First-principles data

When a free-standing (011) slab of monoclinic (P21/c) HfO2 with 7 cation layers (bare) is calculated with one-shot HSE06 on r2SCAN+rVV10 orbitals and geometries (remark: not checked against measurements), the specific surface energy (mean of both faces) is 1.76 J/m² and the total energy relative to the bulk m-phase (P21/c) is 586.5 meV per cation.
We ran LDA on r2SCAN+rVV10 geometries on a vacuum-separated Hf0.5Zr0.5O2 (110) slab containing 8 cation planes and constructed from the non-centrosymmetric orthorhombic structure (space group Pca2_1) (polar axis c, Hf and Zr in alternate planes, with 2 × (O replaced by 2 F) on each face per 37 Å² cell) (remark: not checked against measurements) and found that its specific surface energy (mean of both faces, relative to the crystal and free HF and H2O at 0 K) is -0.41 J/m², its ΔE vs. bulk m-phase (P21/c) and free HF and H2O at 0 K is -74.1 meV per cation, its parent-crystal ΔE vs. bulk monoclinic (P21/c) is 43.9 meV per cation, its E(products) − E(reactants) per O replaced by 2 F when the clean slab reacts with HF and liberates H2O is -2.522 eV and its abs. face-to-face vacuum-level offset is 0.01 eV.